formula, system, method, electron affinity (EA) [eV]
InGaAlAs3, "(010) film, ~10 Å slab cut parallel to the {100} planes of the tetragonal parent structure", HSE06@PBE, 3.9